* Ca4PBr5 (C2/m), Sb substituting for P, 1 in 4: BEEF-vdW (remark: doubtful: it includes the strain energy of another functional's geometry) substitutional energy 1.00 eV
* As4BeCdGe2 (I-4): mBJ me* 0.25 m_0
* Rb4PtP2 (C2/m): PBEsol calculated E_gap 0.00 eV
* AuBr3K (C2/m), (100) surface, 10.8 Å slab: r2SCAN E_surf 0.15 J/m2
* NaAlI4 (I-4), (100) surface, 14.3 Å film: HISS+SOC (remark: doubtful: it includes the strain energy of another functional's geometry) E_surf 0.02 J/m2
* F6HfMn (Fm-3m), Y_{Hf} defect, site fraction 1/4: r2SCAN-L calculated width of the largest electronic gap close to EF 2.380 eV
* Al2InIr3 (P4/mmm), (110) surface, 4.2 Å slab: r2SCAN E_surf 2.17 J/m2
* AgHgRbTe2 (C2/m), (100) surface, 6.9 Å slab: r2SCAN E_surf 0.15 J/m2
* Nb2S4Se2W, P_{Se} defect in a sheet, site fraction 1/8: PET-OMat-S (machine-learned potential) substitutional energy 1.56 eV
* P2SrZn2 (I4/mmm), Ag_{Zn} defect, site fraction 1/10: r2SCAN unit cell dimension a 3.970 angstrom, cell parameter along the c axis 12.72 angstrom, mean distance between the dopant and its 8 nearest neighbours 2.684 angstrom, per-atom volume change ΔV/V0 0.214 %
* Ag3Au3In4Pd3Sn2 (R3): PBEsol (remark: doubtful: the cell and its end members may not have kept one structure) formation energy referenced to the P3m1 phases of PdAuAgSn2 and PdAuAgIn2 -17.88 meV atom⁻¹
* K3Pb2Cl8 (P-1): MS1 (remark: doubtful: it includes the strain energy of another functional's geometry) E_f -1.46 eV atom⁻¹
* AgCa2Sn4Zn3 (C222), Pb_{Sn} defect (site 2 of 3), site fraction 1/12: LDA substitutional energy 0.16 eV
* C6CrNb4Zr (P2/m), V_{Nb} (q = 0) defect (site 2 of 2), 24-atom cell, μi = μi(pure element): r2SCAN+rVV10 (remark: not the ground state; doubtful: it includes the strain energy of another functional's geometry) formation enthalpy 6.33 eV
* Ca3InO (Pm-3m), V_{O} (q = 0) defect, 35-atom cell, μi = μi(pure element): r2SCAN formation enthalpy 6.69 eV
* Mg2S3TeZn2 (Cm), (010) surface, 10.0 Å slab: HSE06 electron affinity 3.04 eV
* BiCu3Se4 (Pmn2_1), (110) surface, 10.4 Å slab: r2SCAN E_surf 0.28 J/m2
* Cu3Ti4 (P6/mmm): PET-OMAD-S (machine-learned potential) single-crystal elastic constant C44 49.39 GPa, highest zone-center phonon frequency of the computed cell 304.8 cm⁻¹, Poisson's ratio (Hill) 0.307, longitudinal wave velocity of the polycrystalline aggregate 5.496 km s⁻¹, aggregate shear-wave velocity VS 2.902 km s⁻¹, Debye temperature from elastic constants 400.6 K
* LaNi3Zn2 (Cmcm), (110) surface, 12.2 Å slab: WC (remark: doubtful: it includes the strain energy of another functional's geometry) E_surf 1.73 J/m2
* Sc3Cu (Pnma), (010) surface, 4.3 Å film: HSE06 calculated E_gap 0.00 eV
* Ti4CdAg (Pmmn): PBEsol atomic volume 17.1 Å3/atom
* BiSc5Si2 (Fmmm), V_{Bi} (q = 0) defect, 32-atom simulation cell: r2SCAN mean density of states in a window of roughly ±0.4 eV centred on EF 1.134 states/eV per atom
* NdP5 (P2_1/m), (001) surface, 5.2 Å slab: r2SCAN E_vac − E_VBM 4.56 eV
* C3W2Zr2 (R-3m), (11-20) surface, 4.7 Å slab: HSE12s mean density of states in a window of roughly ±0.2 eV centred on EF 0.319 states/eV per atom
* AgCaNi4 (I-4m2): r2SCAN compression modulus 132 GPa
* IrScTi (P31m): HSE12s mean density of states in a window of roughly ±0.4 eV centred on EF 0.781 states/eV per atom
* BaLaNO (Pca2_1), N_{i} (q = 0) defect, 32-atom cell, μi = μi(pure element): PBEsol formation enthalpy 0.24 eV
* K2YO6I (Fm-3m), (110) surface, 5.8 Å film: HSE06 calculated E_gap 3.76 eV
* Ba8Pd2Pt3 (C2/m), (110) surface, 15.3 Å slab: HISS calculated E_gap 0.00 eV
* AuCu2SiS4 (I-42m), (100) surface, 5.4 Å film: r2SCAN E_surf 0.52 J/m2
* Al2Ga3P4Sb (Imm2), (010) surface, 7.9 Å slab: LDA (remark: doubtful: it includes the strain energy of another functional's geometry) E_surf 0.90 J/m2
* LaPd2Ge (Pnma), Cd substituting for Pd, 1 in 16: PET-MAD-S 1.6 (machine-learned potential) substitutional energy 1.22 eV